First-principles data

the surface formed by adsorbing HF on bare rutile SnO2(110) at an areal density of 0.8 nm⁻² (in-plane supercell area: 1.29 nm2) was studied in r2SCAN+rVV10 (remark: from a provisional projection; sensitive to the slab's thickness), where its mean F-Sn ICOHP for added fluorine bonded to 1 Sn equals -5.35 eV and its mean ICOBI per F–Sn bond, added F with 1 Sn neighbors equals 0.51.